First-principles data

Calculations on CaLaAgSe3 [Cmcm] with r²SCAN+rVV10 yield a first-order pressure coefficient of the electronic gap of -22.4 meV/GPa, a calculated band-gap deformation potential dE_g/d ln V of 1.07 eV, a calculated direct-gap volume deformation potential a_V of 0.61 eV and a bulk modulus under hydrostatic loading of 47.8 GPa.
With r²SCAN+U, we obtain for Ce2Br5 [P21/m] a first-order pressure coefficient of the electronic gap of 75.1 meV/GPa, a calculated band-gap deformation potential dE_g/d ln V of -1.48 eV, a calculated direct-gap volume deformation potential a_V of -1.50 eV, a fractional change in magnetic moment per fractional change in volume of 0.01 and a bulk modulus under hydrostatic loading of 19.7 GPa.
Calculations on C16H28Mg3N2O24 [P-1] with r²SCAN+rVV10 yield a first-order pressure coefficient of the electronic gap of -18.4 meV/GPa, a calculated band-gap deformation potential dE_g/d ln V of 0.54 eV, a calculated direct-gap volume deformation potential a_V of 0.54 eV and a bulk modulus under hydrostatic loading of 29.2 GPa.
Calculations on Ba3Sr2CaS6 [C2/m] with r²SCAN+rVV10 yield a first-order pressure coefficient of the electronic gap of -38.0 meV/GPa, a calculated band-gap deformation potential dE_g/d ln V of 1.94 eV, a calculated direct-gap volume deformation potential a_V of 2.12 eV and a bulk modulus under hydrostatic loading of 51.0 GPa.
Calculations on AlPS4 [I222] with r²SCAN+rVV10 yield a first-order pressure coefficient of the electronic gap of -213 meV/GPa, a calculated band-gap deformation potential dE_g/d ln V of 2.54 eV, a calculated direct-gap volume deformation potential a_V of 0.75 eV and a bulk modulus under hydrostatic loading of 11.9 GPa.
Calculations on Sr3Fe3SbSi2O14 [P321] with r²SCAN+U yield a first-order pressure coefficient of the electronic gap of -2.1 meV/GPa, a calculated band-gap deformation potential dE_g/d ln V of 0.22 eV, a calculated direct-gap volume deformation potential a_V of 0.23 eV, a fractional change in magnetic moment per fractional change in volume of 0.06 and a bulk modulus under hydrostatic loading of 101 GPa.
Calculations on La3BeVS7 [P63] with r2SCAN meta-GGA yield a first-order pressure coefficient of the electronic gap of -24.0 meV/GPa, a calculated band-gap deformation potential dE_g/d ln V of 1.42 eV, a calculated direct-gap volume deformation potential a_V of 1.11 eV, a fractional change in magnetic moment per fractional change in volume of 0.08 and a bulk modulus under hydrostatic loading of 59.3 GPa.
With r2SCAN meta-GGA, we obtain for 9R-BaSiO3 a first-order pressure coefficient of the electronic gap of 82.1 meV/GPa, a calculated band-gap deformation potential dE_g/d ln V of -12.2 eV, a calculated direct-gap volume deformation potential a_V of -12.3 eV and a bulk modulus under hydrostatic loading of 148 GPa.
Calculations on K2P2O5F2 [C2/c] with r2SCAN meta-GGA yield a first-order pressure coefficient of the electronic gap of 136 meV/GPa, a calculated band-gap deformation potential dE_g/d ln V of -2.39 eV, a calculated direct-gap volume deformation potential a_V of -2.93 eV and a bulk modulus under hydrostatic loading of 17.5 GPa.
Calculations on La2Ti3O9 [C2/m] with r2SCAN meta-GGA yield a first-order pressure coefficient of the electronic gap of 13.6 meV/GPa, a calculated band-gap deformation potential dE_g/d ln V of -2.73 eV and a bulk modulus under hydrostatic loading of 201 GPa.
With r²SCAN+rVV10, we obtain for BaCu2ZrSe4 [I222] a first-order pressure coefficient of the electronic gap of -139 meV/GPa, a calculated band-gap deformation potential dE_g/d ln V of 4.37 eV, a calculated direct-gap volume deformation potential a_V of 2.77 eV and a bulk modulus under hydrostatic loading of 31.4 GPa.
With r²SCAN+rVV10, we obtain for C6H16N6NiS2 [P-1] a first-order pressure coefficient of the electronic gap of 31.7 meV/GPa, a calculated band-gap deformation potential dE_g/d ln V of -0.45 eV, a calculated direct-gap volume deformation potential a_V of -0.55 eV and a bulk modulus under hydrostatic loading of 14.1 GPa.
Calculations on ScRuIn [I4mm] with r2SCAN meta-GGA yield a first-order pressure coefficient of the electronic gap of 5.6 meV/GPa, a calculated band-gap deformation potential dE_g/d ln V of -0.68 eV, a calculated direct-gap volume deformation potential a_V of -0.47 eV and a bulk modulus under hydrostatic loading of 123 GPa.
Calculations on Ga2TiO5 [Cmcm] with r2SCAN meta-GGA yield a first-order pressure coefficient of the electronic gap of 17.1 meV/GPa, a calculated band-gap deformation potential dE_g/d ln V of -3.08 eV and a bulk modulus under hydrostatic loading of 181 GPa.
Calculations on C6H16ClN [P31c] with r²SCAN+rVV10 yield a first-order pressure coefficient of the electronic gap of 329 meV/GPa, a calculated band-gap deformation potential dE_g/d ln V of -4.23 eV, a calculated direct-gap volume deformation potential a_V of -4.81 eV and a bulk modulus under hydrostatic loading of 12.9 GPa.
Calculations on TlFeSe2 [C2/m] with r²SCAN+rVV10 yield a first-order pressure coefficient of the electronic gap of -82.8 meV/GPa, a calculated band-gap deformation potential dE_g/d ln V of 2.06 eV, a calculated direct-gap volume deformation potential a_V of 1.12 eV, a fractional change in magnetic moment per fractional change in volume of 0.27 and a bulk modulus under hydrostatic loading of 24.8 GPa.
With r2SCAN meta-GGA, we obtain for double perovskite La2MgPtO6 a first-order pressure coefficient of the electronic gap of 24.5 meV/GPa, a calculated band-gap deformation potential dE_g/d ln V of -3.84 eV, a calculated direct-gap volume deformation potential a_V of -4.09 eV and a bulk modulus under hydrostatic loading of 156 GPa.
With r2SCAN meta-GGA, we obtain for CuFe2InSe4 [I-42m] a first-order pressure coefficient of the electronic gap of -14.0 meV/GPa, a calculated band-gap deformation potential dE_g/d ln V of 0.85 eV, a calculated direct-gap volume deformation potential a_V of 0.32 eV, a fractional change in magnetic moment per fractional change in volume of 0.31 and a bulk modulus under hydrostatic loading of 61.1 GPa.
Calculations on SiTe2 [P21/c] with r²SCAN+rVV10 yield a first-order pressure coefficient of the electronic gap of -241 meV/GPa, a calculated band-gap deformation potential dE_g/d ln V of 3.35 eV, a calculated direct-gap volume deformation potential a_V of 1.44 eV and a bulk modulus under hydrostatic loading of 13.9 GPa.
Calculations on C22H18CuEr2N2O18 [P-1] with r²SCAN+rVV10 (remark: 4f levels left out) yield a first-order pressure coefficient of the electronic gap of -7.6 meV/GPa, a calculated band-gap deformation potential dE_g/d ln V of 0.14 eV, a calculated direct-gap volume deformation potential a_V of 1.32 eV and a bulk modulus under hydrostatic loading of 18.5 GPa.
Calculations on SiP [P-3m1] with r²SCAN+rVV10 yield a first-order pressure coefficient of the electronic gap of -406 meV/GPa, a calculated band-gap deformation potential dE_g/d ln V of 9.93 eV and a bulk modulus under hydrostatic loading of 24.4 GPa.
With r2SCAN meta-GGA, we obtain for Ca(NH2)2 [P21/c] a first-order pressure coefficient of the electronic gap of 54.3 meV/GPa, a calculated band-gap deformation potential dE_g/d ln V of -1.99 eV, a calculated direct-gap volume deformation potential a_V of -2.44 eV and a bulk modulus under hydrostatic loading of 36.7 GPa.
With r²SCAN+rVV10, we obtain for C22H24CuN4O4 [P-1] a first-order pressure coefficient of the electronic gap of -12.9 meV/GPa, a calculated band-gap deformation potential dE_g/d ln V of 0.15 eV, a calculated direct-gap volume deformation potential a_V of -0.26 eV and a bulk modulus under hydrostatic loading of 11.7 GPa.
With r2SCAN meta-GGA, we obtain for Nb12WO33 [C2] a first-order pressure coefficient of the electronic gap of 10.8 meV/GPa, a calculated band-gap deformation potential dE_g/d ln V of -1.83 eV, a calculated direct-gap volume deformation potential a_V of -1.75 eV and a bulk modulus under hydrostatic loading of 170 GPa.